| crystal | space group | system | method | E$_{vac}$ − E$_F$ [eV] |
|---|---|---|---|---|
| ErMn<sub>2</sub>Ge<sub>2</sub> | I4/mmm, no. 139 | (1 0 0) surface plane, slab thickness = 3.9 Å | DFT (PBEsol) | 4.2 |
| RuSn$_4$ (1 1 0) | Ccce, no. 68 | 11.0 Å film | DFT (PBEsol) | 4.3 |